| compound | symmetry | system | method | remark | result |
|---|---|---|---|---|---|
| non-crystalline In–Ga–Zn oxide with [In]:[Ga]:[Zn] = 1:1:2 | - | Ga atom (bonded to 4 O; 2.84 Å from the defect) at interstitial H (charge -1; as a hydroxyl; nearest metals Zn at 2.5 Å, Zn at 2.5 Å, Zn at 2.7 Å, Ga at 2.8 Å and In at 3.1 Å) | r²SCAN | such values missed their lab check; a learned potential made the glass; it may ionize in a larger cell; metals trap two of the electrons, and in HSE06 such forms are almost never as stable as charge +1; includes a lasting rearrangement of the glass | ⁷¹Ga NMR quadrupolar coupling parameter C_Q -21.7 MHz; electric field gradient asymmetry parameter 0.10 |
| a-InGaZnO$_{4}$ surface at a coverage of 6.9 OH/nm² | - | band of the Ga-O stretch of O bonded to Ga and W (one mode per cell) at the reacting site before the step O-WF5* + H2O → O-WF4(OH)* + HF (earlier: WF6 binds at O-H and loses F as HF), 1.2 nm² surface cell | r2SCAN+rVV10 | not checked against measurements; one small patch, and a learned potential made the glass; less sure, as it couples to atoms that were held | surface-normal component of the infrared intensity per cell 6.9 km/mol |
| wurtzite aluminum nitride | P6$_{3}$mc | B–Zr complex (BAl–ZrAl), net charge -1, S = 1 spin state, roughly Cs-symmetric | HSE06 | sensitive to the k-mesh | combined contribution of all aluminum atoms to the net spin magnetisation 0.53 electrons; combined contribution of all boron atoms to the net spin magnetisation 0.02 electrons; combined contribution of all nitrogen atoms to the net spin magnetisation 0.48 electrons; combined contribution of all zirconium atoms to the net spin magnetisation 0.97 electrons |
| aqueous cleavage of the Si-O bond of Si(OH)3-OC2H5 (a cluster model of deposited SiO2) by HF with H3O⁺ | - | associative route in 1 M pre-associated etchant with 3 extra explicit solvent waters | ωB97M-V/SMD//B3LYP-D4 | this method missed its lab check | complexation free energy at 25 °C (reactant complex minus separated reactants) 23.0 kJ mol⁻¹; G(TS1) − ΣG(isolated reactants) at 25 °C (Si–F bond formation and 3 H transfers) 59.7 kJ mol⁻¹; free energy of the adduct intermediate relative to the isolated reactants at 25 °C 8.2 kJ mol⁻¹; G(TS2) − G(separated reactants) for the Si–O bond-breaking step at 25 °C 12.4 kJ mol⁻¹; ΔG of the product complex vs. separated reactants (25 °C) -8.6 kJ mol⁻¹ |
| gaseous SiMe2(nBu) | - | name: butyldimethylsilicon | G0W0@ωB97X-D3(BJ)//ωB97X-D3(BJ) | not checked against measurements | binding energy of the occupied level numbered 1 from the HOMO, degenerate sets counted once 7.4 eV; binding energy of the occupied level numbered 2 from the HOMO, degenerate sets counted once 10.4 eV; binding energy of the occupied level numbered 3 from the HOMO, degenerate sets counted once 10.9 eV; binding energy of the occupied level numbered 4 from the HOMO, degenerate sets counted once 11.8 eV; binding energy of the occupied level numbered 5 from the HOMO, degenerate sets counted once 12.1 eV; binding energy of the occupied level numbered 6 from the HOMO, degenerate sets counted once 12.2 eV |
| a-Al$_{2}$O$_{3}$ with OH coverage of 7.2 nm⁻² | - | C atom (bonded to 3 H and C) of intact adsorbed EtNH2, coverage 0.90 × 10¹⁴ cm⁻² | PBEsol ΔSCF on r2SCAN+rVV10 geometries | one small patch, and a learned potential made the glass; the surface is metastable, as it has a lower form | E$_{B}$(C 1s) (adsorbate-free surface E$_{vac}$ = 0, calibrated to one experimental line) 291.01 eV |
| layered hexagonal GaN co-doped with 4.17 cat% Zn and 4.17 cat% Ge, held flat | - | zero stress, one Ga$_{44}$Zn$_{2}$Ge$_{2}$N$_{48}$ special quasirandom structure (SQS) | LDA | not checked against measurements | energy relative to the wurtzite phase 475.3 meV per formula unit |
| Co(Me-amd)2 adsorbed on Si-terminated CoSi2(111) precovered with 6.1 Co per nm² | - | 1.49 nm² cell, Me-amd: N,N'-dimethylacetamidinate | rev-vdW-DF2 | this method missed its lab check on clean surfaces; it binds differently on the clean surface | coverage-induced change in adsorption energy from the clean surface (positive if weaker) -0.06 eV |
| β-Si3N4(0001) with 6.0 OH and 6.0 NH per nm² | - | band of the antisymmetric Si-N stretch of NH bonded to two Si (mixed with the bend of OH bonded to Si; one mode per cell) at the reacting site after the step O-H* + HfCl4 → O-HfCl3* + HCl, 1.5 nm² cell | PBEsol | the product may have lower forms | mean bond length ⟨r⟩ of the stretching bonds 1.707 Å |
| Ag_ad on free-standing ML InSe | - | - | HSE06 | not checked against measurements | binding energy of the free neutral atom to the sheet (positive if bound) 0.51 eV |
| bixbyite indium oxide | Ia$\bar{3}$ | Sn–vacancy complex (SnIn–VO), In site with 6 O ligands, mean bond length 2.19 Å, net spin moment 1 μB when the charge is +2 and 0 μB when it is +1 | HISS + one-dimensional multiphonon theory with HSE06 coupling | one charge is never the lowest (negative U); the pair isn't bound at some charges; from an extrapolated curve; near or past the s-wave limit, so it only shows fast capture; such values missed their lab check badly, and real capture can be far faster | electron capture cross-section σ$_{n}$ at 300 K via direct multiphonon emission, defect charge q = +2 before capture 8.3e-12 cm² |
| alpha-germanium | - | C–N complex (CGe–NGe), charge state -3, C1 symmetry, experimental lattice parameters | PBEsol | - | defect bond length d_C-N from a single-k-point calculation in the 64-site supercell 1.241 Å |